Formula, Space group, System, Theory, Result, experiment
HfZn₂O₄, I4₁/amd, "P at the O position, 1 out of 16", GGA-PBEsol, substitution energy 5.52 eV, -
titanium disulfide (TiS₂), -, "neutral missing S atom in a sheet, periodic cell with 48 atoms", r²SCAN, work function 5.60 eV, -
PdTiGe (101̄0), P6̄2m, 3.8 Å thin film, GGA-PBEsol, surface energy 1.94 J/m2, -
rock-salt barium telluride (110), -, 19.7 Å thin film, AM05, electron affinity 2.64 eV, "BaTe (cubic, Fm-3m): electron affinity = 1.43 eV (298 K)"